Simulation summary

* ordered Ga$_{0.5}$Al$_{0.5}$Sb (No. 115): DFT-HSE06 calculated largest energy gap near the Fermi level 1.278 eV, calculated E$_{gap}$ (HOMO-LUMO) 1.278 eV
* Y$_{2}$ScGaN$_{4}$ (yttrium scandium gallium nitride) (No. 12), neutral point defect Y$_{\mathrm{Sc}}$, supercell of 32 atoms: DD-r2SCANH calculated largest energy gap near the Fermi level 1.713 eV, calculated E$_{gap}$ (HOMO-LUMO) 1.713 eV
* CaPdAuAl2 (Fmm2): r2SCAN-L atomic volume 20 Å³ per atom
* intermetallic V$_{2}$AlGa$_{2}$ (No. 1): DFT (LDA) calculated energy gap 0.0 eV
* Pd20ZnCd3 (I4/mmm): DFT-PBEsol atomic volume 15 Å³ per atom
* rutile VO$_{2}$ (No. 136), point defect Si$_{\mathrm{O}}$, 1 out of 16: BEEF-vdW N(E) within ~0.4 eV of E$_{F}$ 0.443 states/eV per atom, spin polarization near E$_{F}$ 94.65 %, M$_{tot}$ per cell 12 Bohr magnetons, largest on-site spin moment 1.754 Bohr magnetons
* BaFe2Si2 (I4/mmm), (101) surface, 7.6 Å film: HISS (remark: doubtful: it includes the strain energy of another functional's geometry) surface energy per unit area -0.9 J m-2
* Pu$_{2}$BiSb (plutonium bismuth antimonide) (No. 123): DFT (LDA) atomic volume 29 Å³ per atom
* Ni$_{2}$ZrSnO$_{6}$ (nickel zirconium tin oxide) (No. 146), neutral point defect V$_{\mathrm{Sn}}$, supercell of 40 atoms: DFT-PBEsol (remark: not the ground state) M$_{tot}$ per cell 12 Bohr magnetons, largest on-site spin moment 1.477 Bohr magnetons
* intermetallic Pd$_{4}$Ag$_{5}$ (No. 139): PET-OMAD-S (machine-learned potential) atomic volume 16 Å³ per atom
* Cd$_{5}$Hg$_{2}$Se$_{7}$ (cadmium mercury selenide) (No. 1), neutral point defect Hg$_{\mathrm{Se}}$ (site 5 of 7), relative to the pure elements, supercell of 28 atoms: AM05 (remark: doubtful: it includes the strain energy of another functional's geometry) energy of formation 3.2 eV
* ReS₅SeW₂ (Cm), 2D sheet, layer count 2: r2SCAN+D3(BJ) N(E) within ~0.2 eV of E$_{F}$ 0.407 states/eV per atom
* intermetallic YPd$_{4}$Zn$_{8}$ (No. 12): SG4 N(E) within ~0.4 eV of E$_{F}$ 0.442 states/eV per atom
* Ru3PtPd2Si3 (Pm), Pb substituting for Pt, 1 in 4: r2SCAN+SOC N(E) within ~0.4 eV of E$_{F}$ 0.647 states/eV per atom
* Sc2AsSb (R-3m), (11-20) surface, 5.9 Å film: DFT-HSE06 calculated energy gap 0.0 eV
* CaMgGa2Al (I-4m2): DFT-PBEsol elastic stiffness constant C$_{33}$ 132.5 GPa, elastic stiffness constant C$_{44}$ 45.99 GPa, ν (Hill average) 0.202, longitudinal wave speed c$_{L}$ in a polycrystal 5.508 km s⁻¹, v$_{t}$ (polycrystal) 3.366 km s⁻¹, elastic Debye temperature θ$_{D}$ 403.9 K
* intermetallic Y$_{3}$RuNi$_{2}$ (No. 123): MACE-MPA-0 (machine-learned potential) (remark: without LO-TO splitting) top zone-centre optical mode 179 cm⁻¹
* CaZrO$_{3}$ (calcium zirconium oxide) (No. 148), (0001) surface plane, 10.1 Å slab: TASK ionisation energy 4.1 eV
* Sc$_{2}$NbB$_{6}$ (scandium niobium boride) (No. 191): PBEsol+DMFT largest screened d-shell local moment in the paramagnetic phase 0.000 Bohr magnetons, max. instantaneous d moment 1.674 Bohr magnetons
* KCdBiCl$_{6}$ (potassium cadmium bismuth chloride) (No. 149), (11$\bar{2}$0) surface plane, 6.9 Å slab: AM05 electron affinity χ 3.6 eV
* Y$_{6}$BiSe$_{5}$ (yttrium bismuth selenide) (No. 12): PET-OMat-S (machine-learned potential) K$_{0}$ 69 GPa
* MoRhP (molybdenum rhodium phosphide) (No. 62): DFT-PBEsol ΔH$_{f}$ -0.7 eV/atom
* intermetallic BaZn$_{3}$Ga (No. 107), neutral point defect V$_{\mathrm{Ga}}$, relative to the pure elements, supercell of 25 atoms: r2SCAN+SOC energy of formation 1.0 eV
* intermetallic Ag$_{6}$Cu$_{5}$Al (No. 38), neutral point defect V$_{\mathrm{Ag}}$ (next to 6 Ag and 6 Cu), supercell of 36 atoms: DFT-HSE06 N(E) within ~0.4 eV of E$_{F}$ 0.254 states/eV per atom